Calculated properties

* LaTi3Si4 [Pm], -3.6% biaxial strain in the (010) plane: MACE-MPA-0 (machine-learned potential) volume 16.9 A^3/atom
* Ni2AsSb [#187]: MACE-MPA-0 (machine-learned potential) (remark: without LO-TO splitting) top zone-centre optical mode 260 1/cm